First-principles data

[PBE] perovskite YScO3: volume = 12.5 Å³ per atom
[r2SCAN+U] monoclinic Fe3VO6 (space group C2, monoclinic): theoretical band gap = 0.92 eV
[HSE06] rhombohedral Cu3TaSe3S (space group R3m, rhombohedral): theoretical least direct gap = 3.18 eV, density = 5.73 g/cm³, energy above competing phases = -1 meV/atom
[r2SCAN+rVV10] monoclinic Tc2OBr4Cl2 (space group C2/m, monoclinic): largest atomic moment = 1.28 μB, magnetisation = 0.00 T, lead of parallel spins over the best other order = -134 meV per magnetic atom
[PBE] trigonal Na3AuV2O4 (space group P-3m1, trigonal): volume = 12.3 Å³ per atom
[r2SCAN+D4] monoclinic TeSe2 (space group C2/m, monoclinic): exfoliation energy = 16.7 meV/Å²
[HSE06+D3] cubic K2TcCl6 (space group Fm-3m, cubic): net moment = 0.00 μB per atom
[PBE] orthorhombic K4EuMgTe4 (space group I222, orthorhombic): largest atomic moment = 6.85 μB, magnetisation = 0.19 T, lead of parallel spins over the best other order = 0.0 meV per magnetic atom
[r2SCAN+rVV10] cubic CaMnO3: density = 4.64 g/cm³, energy above competing phases = 48 meV/atom, cohesive energy = 5.49 eV/atom
[r2SCAN+U+rVV10] ZnCo2MnO4 (space group Pmn21): largest atomic moment = 3.98 μB, magnetisation = 0.12 T, lead of parallel spins over the best other order = -83 meV per magnetic atom
[r²SCAN] cubic Ba3Ir4Pb4 (space group I-43m, cubic): net moment = 0.00 μB per atom
[r2SCAN+U] tetragonal RbAgFeF6 (space group P4/nmm, tetragonal): volume = 16.4 Å³ per atom
[r2SCAN+U] BaNi2O6 (space group P-31m): energy of formation = -1.02 eV per atom
[r2SCAN+rVV10] orthorhombic ordered GeSe0.5S0.5 (space group Pmc2_1, orthorhombic): volume = 22.2 Å³ per atom
[r2SCAN+rVV10] monoclinic KNb3O4N2 (space group Cm, monoclinic), no spin: density = 4.16 g/cm³, cohesive energy = 6.24 eV/atom
[r²SCAN] cubic MgH2 (space group Fd-3m, cubic): density = 1.71 g/cm³, energy above competing phases = 1011 meV/atom, cohesive energy = 1.38 eV/atom [experiment: MgH2 (P42/mnm): cohesive energy = 658.3 kJ/mol (enthalpy of atomisation at 298 K); MgH2 (TiO2 type, P42/mnm): density = 1.42 g/cm³]
[r²SCAN] orthorhombic RaSrHf2O6 (space group Cmmm, orthorhombic): net moment = 0.00 μB per atom
[r²SCAN] monoclinic PbBiO(AsO4) (space group C2/m, monoclinic): density = 7.87 g/cm³, energy above competing phases = 7 meV/atom, cohesive energy = 4.19 eV/atom
[r2SCAN+U] monoclinic La4Cr3O6I6 (space group Pm, monoclinic): theoretical least direct gap = 0.14 eV
[r2SCANh] CsLu3O5 (space group Pnma): theoretical least direct gap = 5.04 eV, density = 8.11 g/cm³, energy above competing phases = 23 meV/atom
[r²SCAN] tetragonal YFe4Al4Si4 (space group I4/mmm, tetragonal): energy of formation = -0.34 eV per atom
[PBE] orthorhombic Fe2O2(CO3) (space group Imm2, orthorhombic): density = 3.75 g/cm³, energy above competing phases = 77 meV/atom, cohesive energy = 5.39 eV/atom
[r²SCAN] ScFeC2 (space group P4/nmm), no spin: theoretical band gap = 0.00 eV
[PBE] NaAuS (space group P42/ncm): net moment = 0.00 μB per atom